crystal	space group	system	method	remark	result
γ-MoC	P-6m2, no. 187	-	LAK	-	mean density of states in a window of roughly ±0.2 eV centred on EF 0.193 states/eV per atom; mean Fermi speed 5.631 10⁵ m/s; direction-averaged ωp 3.935 eV; basal-plane Drude plasma energy ħω_p 4.123 eV; Drude plasma energy ħω_p along the c axis 3.530 eV; ⟨ρλ⟩ (orientational average) 18.71 10⁻¹⁶ Ω m²
orthorhombic YRe2SiC	Cmcm, no. 63	+2% (001) biaxial strain	DFT (PBE)	-	mean density of states in a window of roughly ±0.2 eV centred on EF 0.479 states/eV per atom; strain energy per atom 10.99 meV/atom; average of the two in-plane principal stresses (tension taken as positive) 5.435 GPa
SnPbGe2	P-4m2	-	PW91	doubtful	mean density of states in a window of roughly ±0.2 eV centred on EF 0.095 states/eV per atom
tetragonal Sn2Pb3Ge5	I-4m2, no. 119	-	DFT (PBE)	-	mean density of states in a window of roughly ±0.2 eV centred on EF 0.134 states/eV per atom
Sn2HF	P-4m2	at 6 GPa	r2SCAN meta-GGA	-	mean density of states in a window of roughly ±0.2 eV centred on EF 0.317 states/eV per atom
RuIrCuPt	P4mm	-	DFT (PBEsol)	-	mean density of states in a window of roughly ±0.2 eV centred on EF 0.661 states/eV per atom; mean Fermi speed 4.870 10⁵ m/s; direction-averaged ωp 5.892 eV; basal-plane Drude plasma energy ħω_p 6.273 eV; Drude plasma energy ħω_p along the c axis 5.042 eV; ⟨ρλ⟩ (orientational average) 7.901 10⁻¹⁶ Ω m²
trigonal FeBN2	P-3m1, no. 164	at p = 4 GPa	rev-vdW-DF2	-	mean density of states in a window of roughly ±0.2 eV centred on EF 0.461 states/eV per atom
trigonal Zr2NbN3	P-3m1, no. 164	+3.6% (11-20) biaxial strain	DFT (PBEsol)	-	mean density of states in a window of roughly ±0.2 eV centred on EF 0.398 states/eV per atom
rhombohedral InGaNAs	R3m, no. 160	-	vdW-DF	doubtful	mean density of states in a window of roughly ±0.2 eV centred on EF 0.256 states/eV per atom; mean Fermi speed 3.314 10⁵ m/s
tetragonal SrAl4	I4/mmm, no. 139	-1.5% axial strain in the [001] direction	r2SCAN meta-GGA	-	mean density of states in a window of roughly ±0.2 eV centred on EF 0.234 states/eV per atom
AsNbS4	-	two-dimensional crystal	RPBE+SOC	-	mean density of states in a window of roughly ±0.2 eV centred on EF 0.135 states/eV per atom
trigonal Pb2Mo3C3Sn2	P3m1, no. 156	-	DFT (PBE)	-	mean density of states in a window of roughly ±0.2 eV centred on EF 0.488 states/eV per atom
rock-salt YBi	Fm-3m	-	DFT-LDA	-	mean density of states in a window of roughly ±0.2 eV centred on EF 0.152 states/eV per atom; mean Fermi speed 7.575 10⁵ m/s
cubic Cu2AgZn	Fm-3m, no. 225	-	r2SCAN meta-GGA	-	mean density of states in a window of roughly ±0.2 eV centred on EF 0.276 states/eV per atom; mean Fermi speed 12.90 10⁵ m/s; elastic modulus C11 129.3 GPa; elastic modulus C12 130.5 GPa; elastic modulus C44 64.97 GPa
cubic Te	Pm-3m, no. 221	strained +4.5% in shear between [110] and [001]	DFT (PBEsol)	doubtful: the differences between the cells may be largely numerical noise or rounding	mean density of states in a window of roughly ±0.2 eV centred on EF 0.578 states/eV per atom
trigonal IrAgCu	P3m1, no. 156	using the CoAgCu cell parameters	PW91	-	mean density of states in a window of roughly ±0.2 eV centred on EF 0.670 states/eV per atom
Pd2SiGe	P21	-3% uniaxial strain along [010], other dimensions held	vdW-DF-cx	-	mean density of states in a window of roughly ±0.2 eV centred on EF 0.301 states/eV per atom
tetragonal PbCu2	I4/mmm, no. 139	using the MgCu2 cell parameters	r2SCAN meta-GGA	-	mean density of states in a window of roughly ±0.2 eV centred on EF 0.363 states/eV per atom; mean Fermi speed 9.377 10⁵ m/s
α-Sr2CrO4	-	-	DFT (PBEsol)	-	mean density of states in a window of roughly ±0.2 eV centred on EF 0.374 states/eV per atom; spin polarization around the Fermi energy 90.18 %; largest on-site spin moment 1.764 Bohr magnetons
cubic Ru3HgC	Pm-3m, no. 221	-1% axial strain in the [110] direction	DFT (PBEsol)	-	mean density of states in a window of roughly ±0.2 eV centred on EF 1.330 states/eV per atom
hexagonal TiS	P-6m2, no. 187	-	AM05	doubtful	mean density of states in a window of roughly ±0.2 eV centred on EF 0.179 states/eV per atom
hexagonal LaCu3Sn2	P6/mmm, no. 191	-	WC	-	mean density of states in a window of roughly ±0.2 eV centred on EF 0.512 states/eV per atom
Ti2TaW3	P3m1	-	DFT (PBEsol)	-	mean density of states in a window of roughly ±0.2 eV centred on EF 1.063 states/eV per atom
1T-PtSSe	-	+1.6% (0001) biaxial strain	DFT-LDA	doubtful	mean density of states in a window of roughly ±0.2 eV centred on EF 0.161 states/eV per atom